Relaxed structures from a DFT study of Mg on Ga's site at the threading edge (a-type) dislocation in GaN (P63mc)

They can include metastable forms and reference structures, such as a clean host or a free molecule. Learned potentials proposed many of the starting structures, and made any amorphous part.

The defect in the dipole's cell (Ga339MgN340, charge -1), relaxed in r2SCAN:
680
Lattice="27.1075 0 -0.0001 1.6682 27.6389 -0.0003 0 0 10.3674" pbc="T T T"
Ga 19.467 0.201 -0.001
Ga 16.098 0.307 0
Ga 12.701 0.496 0
Ga 5.925 0.686 -0.001
Ga 9.299 0.673 0
Ga 7.619 3.456 0
Ga 18.03 8.432 -0.001
Ga 14.943 8.569 0
Ga 16.594 11.316 -0.001
Ga 13.778 17.251 0.001
Ga 7.625 17.426 -0.001
Ga 10.721 17.385 0.001
Ga 23.9 19.62 0.011
Ga 18.5 19.731 0.001
Ga 15.459 19.977 0.005
Ga 12.352 20.111 0.002
Ga 9.201 20.176 0
Ga 21.025 22.426 0.034
Ga 24.651 22.474 0.027
Ga 17.552 22.576 0.002
Ga 14.185 22.775 -0.001
Ga 10.886 22.883 -0.001
Ga 22.827 25.108 0
Ga 19.401 25.171 0.005
Ga 26.238 25.245 -0.001
Ga 15.992 25.36 0.001
Ga 12.609 25.541 0
Ga 9.268 25.618 -0.001
N 18.028 8.438 1.948
N 21.16 8.381 1.947
N 24.3 8.419 1.947
N 14.937 8.585 1.948
N 27.41 8.554 1.946
N 3.328 8.778 1.938
N 11.922 8.797 1.939
N 6.147 9.181 1.891
N 9.108 9.19 1.89
N 19.635 11.184 1.939
N 22.702 11.164 1.937
N 16.603 11.336 1.942
N 25.753 11.281 1.938
N 1.641 11.513 1.938
N 13.612 11.55 1.94
N 4.574 11.815 1.924
N 10.68 11.832 1.925
N 7.627 11.942 1.92
N 21.172 13.918 1.924
N 24.198 13.991 1.927
N 18.175 14.079 1.935
N 15.196 14.311 1.94
N 27.17 14.252 1.935
N 3.037 14.508 1.934
N 12.218 14.537 1.937
N 6.084 14.655 1.934
N 9.171 14.663 1.935
N 22.67 16.653 1.895
N 19.737 16.808 1.923
N 25.599 16.979 1.927
N 16.781 17.067 1.935
N 1.476 17.226 1.936
N 13.782 17.269 1.943
N 4.528 17.377 1.939
N 7.626 17.433 1.941
N 10.725 17.396 1.943
N 23.957 19.686 1.924
N 18.467 19.807 1.933
N 26.917 19.93 1.932
N 15.448 19.989 1.946
N 2.895 20.077 1.94
N 12.347 20.114 1.948
N 6.039 20.162 1.945
N 9.201 20.175 1.948
N 28.101 22.676 1.95
N 19.465 0.179 1.966
N 22.818 0.198 1.963
N 16.099 0.282 1.967
N 26.213 0.328 1.962
N 2.517 0.504 1.963
N 12.702 0.469 1.967
N 5.925 0.664 1.97
N 9.299 0.653 1.971
N 17.828 2.929 1.962
N 21.143 2.891 1.96
N 24.471 2.939 1.96
N 0.734 3.069 1.962
N 14.482 3.053 1.964
N 4.153 3.258 1.968
N 11.08 3.25 1.97
N 7.619 3.446 1.982
N 19.522 5.631 1.957
N 22.782 5.627 1.956
N 16.257 5.711 1.959
N 26.061 5.703 1.958
N 2.278 5.859 1.962
N 12.954 5.868 1.964
N 5.693 6.132 1.975
N 9.549 6.139 1.975
N 21.322 19.668 2.032
N 20.985 22.382 1.981
N 24.704 22.46 1.954
N 17.524 22.571 1.964
N 4.318 22.822 1.952
N 14.173 22.761 1.959
N 7.606 22.89 1.955
N 10.882 22.869 1.957
N 19.401 25.148 1.973
N 22.812 25.08 1.969
N 26.247 25.229 1.961
N 15.987 25.338 1.966
N 2.552 25.408 1.957
N 12.608 25.52 1.964
N 5.927 25.555 1.961
N 9.267 25.598 1.963
Ga 22.641 18.435 2.537
Ga 19.479 2.026 2.591
Ga 22.813 2.042 2.59
Ga 16.132 2.127 2.592
Ga 26.18 2.163 2.591
Ga 2.477 2.341 2.594
Ga 12.745 2.313 2.595
Ga 5.911 2.523 2.598
Ga 9.321 2.514 2.598
Ga 21.15 4.732 2.591
Ga 17.872 4.771 2.591
Ga 24.437 4.778 2.59
Ga 0.65 4.903 2.591
Ga 14.569 4.893 2.592
Ga 4.042 5.095 2.597
Ga 11.192 5.092 2.596
Ga 7.619 5.313 2.635
Ga 19.577 7.471 2.593
Ga 22.742 7.467 2.592
Ga 25.899 7.541 2.592
Ga 16.433 7.551 2.594
Ga 1.906 7.683 2.594
Ga 13.339 7.696 2.595
Ga 4.923 7.896 2.595
Ga 10.331 7.904 2.595
Ga 21.164 10.216 2.591
Ga 18.077 10.277 2.593
Ga 24.26 10.255 2.591
Ga 15.039 10.43 2.592
Ga 27.32 10.394 2.591
Ga 3.21 10.62 2.588
Ga 12.047 10.642 2.589
Ga 6.128 10.974 2.588
Ga 9.13 10.982 2.589
Ga 19.635 13.011 2.588
Ga 22.703 12.99 2.586
Ga 25.751 13.114 2.587
Ga 16.622 13.179 2.589
Ga 1.625 13.359 2.586
Ga 13.638 13.398 2.589
Ga 4.595 13.63 2.59
Ga 10.664 13.646 2.591
Ga 7.629 13.743 2.59
Ga 21.167 15.728 2.575
Ga 24.214 15.81 2.574
Ga 18.189 15.919 2.576
Ga 27.159 16.097 2.582
Ga 15.223 16.159 2.588
Ga 3.038 16.339 2.588
Ga 12.222 16.367 2.591
Ga 6.088 16.476 2.59
Ga 9.168 16.484 2.591
Ga 19.849 18.643 2.567
Ga 25.499 18.823 2.582
Ga 16.905 18.91 2.588
Ga 1.386 19.064 2.584
Ga 13.864 19.105 2.591
Ga 4.484 19.207 2.587
Ga 10.76 19.227 2.591
Ga 7.622 19.262 2.589
Ga 22.672 21.173 2.57
Ga 19.168 21.549 2.575
Ga 26.439 21.726 2.557
Ga 15.789 21.799 2.583
Ga 2.688 21.899 2.578
Ga 12.497 21.942 2.587
Ga 5.976 21.992 2.585
Ga 9.237 22.006 2.588
Ga 21.098 24.214 2.596
Ga 24.562 24.262 2.571
Ga 17.649 24.4 2.587
Ga 27.99 24.499 2.578
Ga 14.257 24.593 2.589
Ga 4.267 24.654 2.585
Ga 7.603 24.726 2.588
Ga 10.92 24.706 2.59
Ga 22.814 26.936 2.587
Ga 19.433 26.997 2.591
Ga 26.207 27.059 2.587
Ga 2.512 27.24 2.589
Ga 16.033 27.179 2.592
Ga 5.915 27.397 2.59
Ga 9.277 27.445 2.592
Ga 12.636 27.365 2.592
Ga 7.629 8.459 2.72
N 21.151 4.747 4.548
N 17.874 4.785 4.55
N 24.436 4.796 4.548
N 16.441 7.544 4.539
N 19.579 7.469 4.54
N 22.741 7.467 4.539
N 25.893 7.539 4.537
N 1.889 7.673 4.533
N 13.358 7.68 4.535
N 4.889 7.871 4.524
N 10.367 7.875 4.524
N 7.631 8.162 4.512
N 21.164 10.204 4.533
N 24.266 10.242 4.532
N 18.07 10.259 4.534
N 15.028 10.404 4.534
N 27.33 10.374 4.532
N 3.221 10.6 4.529
N 12.037 10.618 4.53
N 6.144 10.93 4.507
N 9.115 10.937 4.507
N 19.623 12.985 4.524
N 22.71 12.968 4.522
N 16.595 13.142 4.528
N 25.771 13.089 4.524
N 1.644 13.335 4.529
N 13.618 13.371 4.532
N 4.612 13.605 4.523
N 10.648 13.62 4.525
N 7.63 13.721 4.52
N 21.165 15.69 4.504
N 24.237 15.774 4.505
N 18.138 15.854 4.511
N 15.202 16.131 4.533
N 27.171 16.075 4.525
N 3.051 16.319 4.529
N 12.207 16.347 4.533
N 6.093 16.461 4.53
N 9.162 16.469 4.531
N 22.672 18.388 4.473
N 19.724 18.506 4.491
N 25.483 18.803 4.52
N 16.887 18.885 4.531
N 1.382 19.047 4.531
N 13.858 19.091 4.54
N 4.483 19.2 4.536
N 10.757 19.22 4.54
N 7.621 19.258 4.538
N 26.453 21.736 4.541
N 2.688 21.911 4.544
N 5.976 22.003 4.546
N 9.238 22.016 4.548
N 24.563 24.335 4.548
N 27.995 24.536 4.546
N 4.271 24.682 4.549
N 19.477 2.049 4.555
N 16.131 2.149 4.557
N 22.815 2.069 4.553
N 26.182 2.196 4.553
N 12.742 2.342 4.56
N 2.48 2.376 4.558
N 5.914 2.548 4.568
N 9.318 2.537 4.569
N 0.646 4.926 4.55
N 14.575 4.909 4.552
N 4.039 5.122 4.56
N 11.197 5.115 4.561
N 7.62 5.324 4.594
N 22.958 21.425 4.55
N 19.177 21.558 4.563
N 15.795 21.809 4.555
N 12.5 21.951 4.55
N 21.103 24.207 4.574
N 17.649 24.428 4.558
N 14.256 24.619 4.556
N 7.606 24.748 4.552
N 10.919 24.727 4.554
N 19.434 27.015 4.561
N 22.811 26.966 4.558
N 26.211 27.098 4.553
N 16.029 27.209 4.559
N 2.517 27.278 4.553
N 5.92 27.427 4.557
N 12.632 27.393 4.56
N 9.277 27.47 4.559
Ga 24.645 22.48 5.148
Ga 19.466 0.198 5.182
Ga 22.821 0.22 5.18
Ga 16.101 0.301 5.184
Ga 26.211 0.356 5.181
Ga 2.517 0.535 5.182
Ga 12.701 0.496 5.184
Ga 5.925 0.686 5.183
Ga 9.299 0.673 5.184
Ga 17.829 2.947 5.182
Ga 21.144 2.908 5.181
Ga 24.471 2.961 5.18
Ga 0.733 3.097 5.181
Ga 14.484 3.075 5.182
Ga 4.152 3.291 5.181
Ga 11.08 3.28 5.182
Ga 7.619 3.456 5.184
Ga 19.525 5.639 5.18
Ga 22.781 5.638 5.18
Ga 16.264 5.718 5.179
Ga 26.056 5.716 5.178
Ga 2.27 5.872 5.174
Ga 12.962 5.876 5.174
Ga 5.694 6.159 5.172
Ga 9.547 6.165 5.171
Ga 18.03 8.431 5.183
Ga 21.161 8.379 5.182
Ga 24.299 8.416 5.182
Ga 27.405 8.543 5.182
Ga 14.942 8.568 5.183
Ga 3.319 8.759 5.181
Ga 11.932 8.774 5.182
Ga 6.179 9.126 5.161
Ga 9.078 9.133 5.161
Ga 19.631 11.171 5.183
Ga 22.706 11.155 5.182
Ga 16.592 11.313 5.182
Ga 25.762 11.268 5.182
Ga 1.649 11.496 5.179
Ga 13.603 11.527 5.181
Ga 4.593 11.789 5.176
Ga 10.662 11.804 5.177
Ga 7.627 11.919 5.175
Ga 21.171 13.9 5.179
Ga 18.154 14.042 5.18
Ga 24.21 13.976 5.179
Ga 27.181 14.237 5.176
Ga 15.183 14.287 5.18
Ga 3.051 14.49 5.18
Ga 12.203 14.515 5.182
Ga 6.09 14.641 5.181
Ga 9.164 14.649 5.182
Ga 22.683 16.623 5.176
Ga 19.695 16.709 5.176
Ga 16.775 17.041 5.181
Ga 25.592 16.969 5.174
Ga 1.475 17.211 5.179
Ga 13.775 17.25 5.185
Ga 4.528 17.368 5.182
Ga 7.624 17.426 5.183
Ga 10.72 17.385 5.185
Ga 23.88 19.677 5.174
Ga 18.489 19.77 5.188
Ga 26.876 19.922 5.175
Ga 15.462 19.975 5.185
Ga 2.874 20.076 5.179
Ga 12.354 20.11 5.185
Ga 6.032 20.164 5.182
Ga 9.201 20.176 5.184
Ga 21.079 22.325 5.225
Ga 17.55 22.582 5.188
Ga 28.075 22.697 5.171
Ga 4.308 22.84 5.178
Ga 14.184 22.774 5.183
Ga 7.604 22.904 5.181
Ga 10.885 22.882 5.183
Ga 19.412 25.15 5.186
Ga 22.82 25.099 5.18
Ga 26.239 25.247 5.176
Ga 2.546 25.436 5.179
Ga 15.992 25.36 5.185
Ga 12.609 25.541 5.184
Ga 5.926 25.577 5.181
Ga 9.268 25.617 5.183
Ga 21.231 19.196 5.316
N 19.465 0.178 7.149
N 22.818 0.197 7.146
N 26.211 0.326 7.145
N 2.517 0.503 7.147
N 17.828 2.928 7.146
N 21.143 2.89 7.144
N 24.471 2.938 7.144
N 0.734 3.068 7.146
N 14.483 3.051 7.148
N 19.522 5.63 7.14
N 22.782 5.627 7.14
N 16.258 5.71 7.143
N 26.061 5.703 7.141
N 2.278 5.859 7.146
N 12.954 5.867 7.148
N 18.028 8.437 7.132
N 21.161 8.38 7.131
N 24.3 8.419 7.13
N 14.936 8.582 7.131
N 27.409 8.554 7.129
N 3.328 8.778 7.122
N 11.922 8.796 7.123
N 6.146 9.181 7.074
N 9.107 9.19 7.074
N 19.635 11.181 7.122
N 22.703 11.164 7.121
N 16.6 11.33 7.125
N 25.752 11.283 7.122
N 1.64 11.515 7.122
N 13.611 11.549 7.124
N 4.573 11.816 7.108
N 10.68 11.832 7.109
N 7.626 11.942 7.104
N 21.173 13.916 7.107
N 24.196 13.996 7.11
N 18.166 14.063 7.116
N 15.194 14.308 7.124
N 27.167 14.255 7.118
N 3.035 14.509 7.118
N 12.217 14.537 7.121
N 6.083 14.655 7.117
N 9.17 14.663 7.118
N 22.667 16.666 7.085
N 19.71 16.751 7.093
N 25.588 16.986 7.112
N 16.778 17.062 7.123
N 1.471 17.227 7.12
N 13.779 17.269 7.126
N 4.526 17.377 7.123
N 7.625 17.433 7.125
N 10.724 17.396 7.126
N 21.233 19.509 7.115
N 23.932 19.721 7.097
N 18.452 19.802 7.115
N 26.905 19.93 7.112
N 15.441 19.988 7.126
N 2.888 20.077 7.123
N 12.345 20.114 7.131
N 6.037 20.162 7.129
N 9.199 20.175 7.131
N 24.67 22.467 7.128
N 28.093 22.677 7.131
N 4.315 22.822 7.136
N 14.176 22.759 7.144
N 7.605 22.89 7.139
N 10.882 22.869 7.141
N 26.244 25.222 7.142
N 2.55 25.407 7.141
N 12.609 25.519 7.148
N 5.927 25.554 7.144
N 9.267 25.597 7.147
N 16.102 0.277 7.15
N 12.703 0.467 7.151
N 5.925 0.664 7.154
N 9.3 0.652 7.155
N 11.08 3.249 7.153
N 4.152 3.258 7.152
N 7.619 3.446 7.166
N 5.693 6.132 7.158
N 9.549 6.139 7.159
N 21.071 22.336 7.181
N 17.541 22.563 7.153
N 19.408 25.136 7.154
N 22.816 25.083 7.151
N 15.991 25.334 7.15
Ga 26.454 21.722 7.75
Ga 19.478 2.026 7.774
Ga 22.814 2.042 7.773
Ga 16.133 2.124 7.775
Ga 26.18 2.162 7.775
Ga 2.477 2.341 7.778
Ga 12.745 2.312 7.778
Ga 5.911 2.523 7.782
Ga 9.321 2.513 7.782
Ga 21.15 4.731 7.774
Ga 17.872 4.77 7.775
Ga 24.437 4.777 7.774
Ga 0.65 4.902 7.775
Ga 14.57 4.891 7.775
Ga 4.042 5.095 7.78
Ga 11.192 5.091 7.78
Ga 7.619 5.313 7.819
Ga 19.577 7.47 7.776
Ga 22.742 7.467 7.776
Ga 25.9 7.541 7.776
Ga 16.433 7.55 7.777
Ga 1.905 7.683 7.778
Ga 13.339 7.694 7.778
Ga 4.922 7.897 7.778
Ga 10.331 7.904 7.778
Ga 21.165 10.215 7.775
Ga 18.077 10.275 7.777
Ga 24.26 10.255 7.775
Ga 15.037 10.426 7.777
Ga 27.32 10.395 7.775
Ga 3.209 10.621 7.772
Ga 12.046 10.641 7.773
Ga 6.128 10.975 7.772
Ga 9.129 10.982 7.772
Ga 19.635 13.009 7.773
Ga 22.703 12.989 7.771
Ga 25.749 13.116 7.772
Ga 16.615 13.169 7.775
Ga 1.623 13.361 7.77
Ga 13.636 13.397 7.773
Ga 4.594 13.63 7.774
Ga 10.663 13.646 7.775
Ga 7.628 13.743 7.774
Ga 21.168 15.726 7.768
Ga 24.206 15.814 7.772
Ga 18.17 15.891 7.779
Ga 27.153 16.101 7.767
Ga 15.218 16.156 7.773
Ga 3.035 16.34 7.772
Ga 12.219 16.366 7.776
Ga 6.086 16.476 7.774
Ga 9.166 16.484 7.775
Ga 22.647 18.46 7.775
Ga 19.763 18.562 7.79
Ga 25.483 18.829 7.763
Ga 16.89 18.91 7.776
Ga 1.38 19.064 7.768
Ga 13.86 19.105 7.776
Ga 4.48 19.208 7.771
Ga 10.758 19.227 7.775
Ga 7.62 19.262 7.773
Ga 23.007 21.385 7.756
Ga 19.2 21.526 7.753
Ga 15.796 21.796 7.765
Ga 2.687 21.898 7.762
Ga 12.498 21.941 7.771
Ga 5.975 21.992 7.769
Ga 9.236 22.006 7.771
Ga 21.105 24.198 7.758
Ga 24.564 24.29 7.762
Ga 17.655 24.393 7.772
Ga 27.992 24.5 7.765
Ga 14.259 24.592 7.773
Ga 4.267 24.653 7.769
Ga 7.603 24.726 7.772
Ga 10.92 24.705 7.773
Ga 22.812 26.939 7.771
Ga 19.436 26.99 7.772
Ga 26.207 27.059 7.771
Ga 2.512 27.239 7.773
Ga 16.035 27.176 7.775
Ga 5.915 27.396 7.774
Ga 9.277 27.445 7.776
Ga 12.636 27.364 7.776
Ga 7.629 8.459 7.903
N 19.478 2.051 9.739
N 22.816 2.07 9.737
N 16.13 2.152 9.74
N 26.182 2.196 9.736
N 12.742 2.342 9.744
N 2.48 2.376 9.741
N 21.151 4.747 9.732
N 17.874 4.785 9.733
N 24.436 4.797 9.732
N 0.646 4.926 9.734
N 14.574 4.91 9.736
N 4.039 5.122 9.744
N 11.196 5.115 9.745
N 16.441 7.544 9.723
N 19.579 7.469 9.724
N 22.741 7.467 9.723
N 25.893 7.539 9.721
N 1.889 7.673 9.717
N 13.358 7.68 9.718
N 4.889 7.87 9.708
N 10.367 7.876 9.708
N 7.631 8.162 9.696
N 21.164 10.203 9.717
N 24.266 10.241 9.716
N 18.071 10.259 9.718
N 15.03 10.405 9.718
N 27.33 10.374 9.715
N 3.221 10.599 9.712
N 12.038 10.618 9.714
N 6.144 10.93 9.691
N 9.115 10.938 9.691
N 19.626 12.985 9.709
N 22.709 12.967 9.707
N 16.6 13.144 9.715
N 25.768 13.089 9.709
N 1.644 13.334 9.712
N 13.62 13.371 9.716
N 4.612 13.605 9.707
N 10.649 13.621 9.709
N 7.63 13.721 9.704
N 21.163 15.692 9.69
N 24.228 15.775 9.697
N 18.158 15.861 9.711
N 15.204 16.131 9.716
N 27.173 16.072 9.708
N 3.051 16.319 9.713
N 12.208 16.347 9.718
N 6.094 16.461 9.714
N 9.163 16.469 9.715
N 22.674 18.404 9.65
N 19.742 18.519 9.674
N 25.511 18.797 9.697
N 16.873 18.887 9.717
N 1.391 19.047 9.714
N 13.855 19.092 9.724
N 4.486 19.2 9.719
N 10.756 19.22 9.724
N 7.622 19.258 9.722
N 19.21 21.55 9.745
N 26.458 21.735 9.72
N 15.798 21.809 9.737
N 2.69 21.912 9.727
N 5.977 22.004 9.729
N 9.238 22.016 9.731
N 12.5 21.951 9.734
N 21.098 24.252 9.739
N 24.562 24.328 9.733
N 17.651 24.425 9.743
N 27.996 24.536 9.73
N 14.256 24.619 9.739
N 4.271 24.682 9.733
N 7.606 24.748 9.735
N 10.919 24.727 9.737
N 19.43 27.026 9.742
N 22.813 26.972 9.741
N 26.211 27.096 9.736
N 16.029 27.209 9.742
N 2.517 27.278 9.736
N 5.92 27.427 9.741
N 12.632 27.393 9.743
N 9.277 27.47 9.743
N 5.914 2.548 9.752
N 9.318 2.537 9.753
N 7.62 5.324 9.778
N 22.967 21.419 9.754
Ga 6.179 9.125 10.345
Ga 9.078 9.133 10.345
Ga 22.664 16.676 10.338
Ga 22.823 0.223 10.364
Ga 26.211 0.356 10.365
Ga 2.517 0.535 10.366
Ga 17.829 2.948 10.365
Ga 21.145 2.909 10.365
Ga 24.472 2.962 10.364
Ga 0.733 3.097 10.364
Ga 14.483 3.076 10.365
Ga 4.152 3.291 10.365
Ga 11.08 3.28 10.365
Ga 19.525 5.639 10.364
Ga 22.781 5.638 10.363
Ga 16.263 5.719 10.362
Ga 26.056 5.716 10.362
Ga 2.27 5.872 10.357
Ga 12.962 5.876 10.358
Ga 5.694 6.159 10.355
Ga 9.547 6.165 10.355
Ga 21.161 8.379 10.366
Ga 24.299 8.416 10.365
Ga 27.405 8.543 10.366
Ga 3.319 8.759 10.365
Ga 11.933 8.774 10.365
Ga 19.632 11.173 10.366
Ga 22.705 11.156 10.365
Ga 25.761 11.269 10.365
Ga 1.649 11.495 10.362
Ga 13.604 11.528 10.364
Ga 4.593 11.789 10.36
Ga 10.662 11.804 10.361
Ga 7.628 11.919 10.359
Ga 21.172 13.91 10.361
Ga 24.205 13.981 10.362
Ga 18.162 14.051 10.365
Ga 27.18 14.236 10.359
Ga 15.185 14.288 10.364
Ga 3.05 14.49 10.363
Ga 12.205 14.516 10.366
Ga 6.09 14.641 10.364
Ga 9.165 14.649 10.365
Ga 19.726 16.773 10.356
Ga 16.783 17.04 10.36
Ga 25.591 16.963 10.354
Ga 1.475 17.211 10.363
Ga 4.529 17.368 10.366
Mg 21.265 19.6 10.354
Ga 26.887 19.922 10.363
Ga 2.879 20.076 10.363
Ga 6.034 20.164 10.366
Ga 28.077 22.696 10.359
Ga 4.309 22.84 10.362
Ga 7.605 22.905 10.365
Ga 2.546 25.436 10.364
Ga 5.926 25.578 10.365
